Simulation summary

Hf0.5Zr0.5O2:Sr (Pca2₁, 3.12% cation-site substitution, 1.56% of O sites vacant for charge balance), epitaxially strained to the (111) plane of the polar phase at -2% biaxial strain, in its own lowest-energy orientation, single Zr16Hf15SrO63 SQS
functional: r²SCAN+rVV10
mean Bader charge of Sr: 1.59 e
mean Bader charge of Hf: 2.72 e
mean Bader charge of Zr: 2.68 e
mean Bader charge of O: -1.35 e

otherwise clean AlAs(110), reaction Ga(C2H5)2* → GaC2H5* + H* + C2H4(g) (β-hydride elimination; the group's β H atom goes to a surface Al atom that is three or more bonds from its site) at two bonded surface atoms (Al-H and As-Ga(C2H5)2), 1.36 nm² cell
functional: transition-state theory on rev-vdW-DF2//r²SCAN+rVV10
remark: not checked against measurements
log10 of the rate constant of crossing the barrier in s⁻¹ (400 °C): 4.6
log10 of the rate constant of crossing the barrier in s⁻¹ (550 °C): 6.1
log10 of the rate constant of crossing the barrier in s⁻¹ (700 °C): 7.1

isolated neutral Re–Os atom pair, pair energy minus the sum of the isolated-atom energies, lowest state found
functional: scalar-relativistic ωB97M-V
remark: not checked against measurements; lacks spin-orbit coupling, which matters here
interaction energy (1.1 Å apart): 171.0 eV
interaction energy (1.2 Å apart): 102.4 eV
interaction energy (1.3 Å apart): 60.05 eV
interaction energy (1.4 Å apart): 34.10 eV
interaction energy (1.5 Å apart): 18.35 eV
interaction energy (1.6 Å apart): 8.942 eV

an N vacancy with added 2 H near the interface of Al2O3 on GaN(0001), 1.5 Å into the GaN from interface 1, the Ga face, (0001), of GaN against Al2O3
functional: HSE06
remark: one site in one model; this method missed its lab check
isotropic Ga-69 hyperfine coupling of the atom with the most spin (charge state 0): 1273.2 MHz

capacitor at V = 0 (film: wurtzite AlN (0001), both electrodes: TiN (111) with Ti termination), 8 cation planes thick, rock-salt TiN strained to fit the film, abrupt single-domain model, with 1/3 N removed for each outermost cation at its top interface, polarized away from the top interface, at the interface that the polarization points toward
functional: r²SCAN+rVV10
remark: not checked against measurements; the film reconstructed here
distance from the film's outermost cations to the electrode's first plane: 2.27 Å
buckling of the electrode's first plane: 0.00 Å
Bader charge of the nearer half of the electrode: 4.69 e/nm²
mean Bader charge of the film's outermost N: -2.41 e
greatest height of the film's N beyond its outermost cations: -0.64 Å

bixbyite In2O3 in #206, Ti–vacancy defect pair (Ti_{In}–V_{O}), 6-coordinate In site, mean In–O bond length 2.19 Å, spin-only moments 1 μB (charge +2) and 0 μB (charge +1), charge +1 in a higher-lying local minimum
functional: DD-r²SCAN
remark: a lower state was found; one charge is never the lowest (negative U); the pair isn't bound at some charges; the host also self-traps holes; such values missed their lab check
emission width at 0 K (hole capture at charge +1): 0.40 eV

O(2×2)/Ru(0001) surface with hcp-site O at 1/4 ML coverage, Br atom (in Br3Ti; bonded to Ti) of reacted TiBr4 (split into Br3Ti (on O and Ru) and Br (on Ru)), adsorbed at an areal density of 0.99/nm²
functional: RPBE ΔSCF on r²SCAN+rVV10 geometries
remark: not checked against measurements; other products may be lower
core-level Br 3d5/2 binding-energy shift (relative to Br bonded to Ti in gaseous TiBr4, after adding the adsorbate-free surface's work function): -2.61 eV

H2O* → OH* + H* on Ir(111) already carrying 7.8 × 10¹⁴ CO/cm², slab area 1.03 × 10⁻¹⁴ cm² per cell
functional: RPBE//rev-vdW-DF2
remark: not checked against measurements
reaction energy (each species adsorbed separately): 0.51 eV

bare, unpassivated (001) surface of the monoclinic polymorph of HfO2, surface Hf atom (bonded to 5 O, and to F of the adsorbate; 0.9 Å below the adsorbate-free surface's top heavy atom; one of 3 alike) beside reacted ClF3 (split into ClF (on O) and 2 × F (on Hf)), adsorbed at an areal density of 0.95/nm²
functional: r²SCAN ΔSCF on r²SCAN+rVV10 geometries
remark: its lab check passed, but had no case like this; the surface is metastable, as it has a lower form; its calibration, in a metal, may not carry over; other products may be lower; less sure for a transition metal in a compound
core-level Hf 4f7/2 binding energy (from the vacuum level of the adsorbate-free surface, calibrated to one measured line): 22.28 eV

reaction NH3* + O* → NH2* + OH* on Si-terminated Mo5Si3(110)
functional: harmonic transition-state theory on rev-vdW-DF2
remark: this method missed its lab check on barriers; the barrier may be too low, as DFT didn't follow the whole path
log10 of the forward rate constant in s⁻¹ (200 °C, per site at unit coverages): 3.6
log10 of the forward rate constant in s⁻¹ (300 °C, per site at unit coverages): 5.0
log10 of the forward rate constant in s⁻¹ (400 °C, per site at unit coverages): 6.0
log10 of the backward rate constant in s⁻¹ (300 °C, per site at unit coverages): 4.6

solid Os(C5H4Br)(C5H5) (C5H4Br has SMILES Brc1ccc[cH-]1), molecular crystal, space group P21/m, 2 formula units per primitive cell, hypothetical packing copied from the Ru analogue
functional: rev-vdW-DF2
density: 3.037 g/cm³
lattice constant along the unique axis: 8.945 Å
lowest optical phonon wavenumber at Γ: 35 cm-1

alpha-Al2O3 in R-3c, interstitial Fe, net spin 1 μB at charge +3 and 0 μB at charge +2
functional: r2SCAN
remark: the spin is unsure; a lower electronic state was found; such barriers missed their lab check, and real ones can be far lower
classical capture barrier from the configuration-coordinate curves (hole capture at charge +2): 0.02 eV
Marcus capture barrier (hole capture at charge +2): 0.02 eV

Al(iPr-amd)(CH3) adsorbed on Al/Cu-terminated η2-CuAl(001) (axes b < c < a), iPr-amd: N,N'-diisopropylacetamidinate
functional: rev-vdW-DF2
shortest bond from adsorbate Al to surface Cu: 2.38 Å
shortest bond from adsorbate Al to surface Al: 2.90 Å
shortest bond from adsorbate C to surface Al: 2.11 Å
shortest bond from adsorbate N to surface Al: 2.02 Å
longest Al-C bond length within the adsorbate: 2.52 Å
C-C bond length within the adsorbate: 1.53 Å

AuAl2 in #225, Sn replacing Au, chemical potentials bounded by the elemental phases or spontaneous vacancy formation, competing compounds not considered
functional: r2SCAN
remark: not checked against measurements
solution energy (Au-rich, Sn from bulk Sn): 1.92 eV
solution energy (Al-rich, Sn from bulk Sn): 0.47 eV

splitting of the Si–O linkage of Si(OH)3-OSi(NH2)3 (a molecular model of silicon oxynitride) by the OH⁻ anion in aqueous media, associative pathway, 3 additional explicit waters, etchant concentration 1 mol/L
functional: B3LYP-D4/C-PCM
remark: this method missed its lab check
Gibbs energy rise at 25 °C (between the two points that set ωB97M-V's barrier): 70.0 kJ/mol

hydroxylated wurtzite ZnO(10-10) with 3.0 terminal OH, 3.0 bridging OH and 3.0 H2O per nm², reaction O-H* + ZrCp(NMe2)3 → O-Zr(C5H5)(NMe2)2* + HNMe2 (first ligand exchange), slab model with a 1.34 nm² lateral cell
functional: r²SCAN+rVV10
remark: this method missed its lab check on barriers; a higher saddle may lie on the way; the saddle covers only a later part of the step; the saddle may be that of another motion
activation barrier (from the start of the path): 0.40 eV
transition-state energy (relative to the separated reactants): -1.16 eV
overall barrier (largest rise from any state to a later one, desorption included): 0.40 eV